DFT results

crystal & symmetry & method & remark & ΔE_f [eV/atom] \\
\hline
AlCl8Ta & P2, #3 & LAK & doubtful: it includes the strain energy of another functional's geometry & -1.71 \\